Calculated properties

[r²SCAN] Th2CP (R-3m): average volume per atom = 22.3 Å^3/atom